scalar-relativistic r2SCAN predicts that the isolated neutral B–Ti diatomic system (lowest-energy state found, with respect to the isolated atoms) (remark: not checked against measurements; r2SCAN's free Ti atom has a configuration that isn't the lowest in CCSD(T)) has a two-body interaction energy at 1.2 Å separation of 5.405 eV, a two-body interaction energy at 1.3 Å separation of 2.462 eV, a two-body interaction energy at 1.4 Å separation of 0.603 eV, a two-body interaction energy at 1.5 Å separation of -0.563 eV and a two-body interaction energy at 1.6 Å separation of -1.266 eV. scalar-relativistic PBE0 gives the isolated neutral Cd–Sn diatomic system (lowest-energy state found, with respect to the isolated atoms) (remark: not checked against measurements) a two-body interaction energy at 0.8 Å separation of 671.5 eV, a two-body interaction energy at 0.9 Å separation of 423.9 eV, a two-body interaction energy at 1 Å separation of 275.7 eV, a two-body interaction energy at 1.1 Å separation of 181.2 eV, a two-body interaction energy at 1.2 Å separation of 117.0 eV and a two-body interaction energy at 1.3 Å separation of 75.60 eV. r2SCAN+rVV10 gives free-standing wz-AlN(112̄0) (bulk space group P6_3mc, thickness of 10 cation layers) (HF uptake: 3 per 27 Å² per face) (remark: the same calculation in HSE06 missed its lab check; sensitive to the arrangement of H; the k-mesh can miss a band edge) a mean bulk-based ionization potential (IP) of the top and bottom surfaces of 7.13 eV. ωB97M-V//ωB97X-D3(BJ) predicts that gaseous MeCp⁺ (triplet, cation of: methylcyclopentadienyl radical) (remark: the singlet is spin-contaminated, so the true gap may differ much; a ground state's spin is unsure) has a singlet–triplet splitting ΔEST (singlet minus triplet, no ZPE) of -0.04 eV. B2GP-PLYP-D3(BJ)//ωB97X-D3(BJ) predicts that the electron-induced dipolar dissociation of gaseous Ir(NH₂)₂ into Ir(NH₂)⁺ and NH₂⁻ (remark: not checked against measurements) has a thermochemical threshold at 0 K of 11.11 eV. RPBE ΔSCF on r2SCAN+rVV10 geometries gives a C atom (bonded to 2 H and 2 C) of gaseous propionic acid (EtCOOH) (isolated-molecule calculation) a C 1s binding energy (referenced to the vacuum level, calibrated to one measured line) of 291.35 eV and a C 1s binding energy shift relative to C bonded to 4 H in gas-phase CH₄ of 0.50 eV. r2SCAN on HSE06 geometries predicts that the H-Ge pair (Hᵢ–Ge_Si) in α-quartz SiO₂ [P3₂21] (charge 0, spin 1/2, about C1 symmetry, nucleus: H with 1 O at 0.97 Å, part of the defect, 2.79 Å from the atom with the most spin) (remark: this charge is never the stable one) has a ¹H isotropic hyperfine coupling constant of 0.17 MHz, a ¹H anisotropic hyperfine constant b (A∥ = a + 2b) of 1.62 MHz and a net spin within the atom's Voronoi cell of 0.003 electrons. r2SCAN gives cubic C [Fd3̄m] (relaxed (111)[112̄] shear, constant hydrostatic P = 8 GPa, stress and strain measured from the pressurized state) a ΔV/V0 at shear strain γ = 34.1% of 2.3 %. r2SCAN on HSE06 geometries gives the O-N pair (Oᵢ–Nᵢ) in c-Si (charge 0, spin 1/2, about Cs symmetry, nucleus: Si with 1 N at 1.72 Å and 2 Si at 2.29 Å, with the most spin) (remark: this charge is never the stable one; the isotropic part lacks core polarization) a Si-29 contact hyperfine constant of -215 MHz and an anisotropic part b of the silicon-29 hyperfine interaction (where A∥ = a + 2b) of -48.6 MHz. HSE06-D3(BJ)//r2SCAN+rVV10 predicts that the ligand transfer F* + BCl3 → Cl* + BFCl2, which hands Cl to the added Hf atom (originally bonded to 6 F) on HfF₄(100) with a single HfF₄ unit added (surface unit cell of 1.52 nm²) (remark: r2SCAN+rVV10 missed its lab check on barriers; a higher saddle may lie on the way) has a reaction barrier with respect to the adsorbed reactant of 0.53 eV, a TS energy relative to separated reactants of -0.30 eV, a reverse barrier height referenced to the adsorbed products of 0.35 eV and a highest overall barrier between any state and a later state, with the desorption step counted of 0.53 eV. optB88-vdW//rev-vdW-DF2 predicts that the cyclo[CH₂CH₂CH₂CH₂CH₂CH₂] surface species on iridium (111) (remark: the same calculation in rev-vdW-DF2 missed its lab check on binding energies) has a harmonic Gibbs free energy of adsorption at 10 Pa and 200 °C of 0.28 eV, a harmonic Gibbs free energy of adsorption at 10 Pa and 300 °C of 0.52 eV and a harmonic Gibbs free energy of adsorption at 10 Pa and 400 °C of 0.75 eV. r2SCAN ΔSCF on r2SCAN+rVV10 geometries gives a Mo atom (bonded to O and 4 Cl) of gaseous tetrachlorooxomolybdenum (MoOCl4) (isolated-molecule calculation) (remark: its lab check passed, but lacked some of these elements; its calibration, in a metal, may not carry over; functionals disagree widely; less sure for a transition metal in a compound) a Mo 3d5/2 binding energy (referenced to the vacuum level, calibrated to one measured line) of 240.08 eV.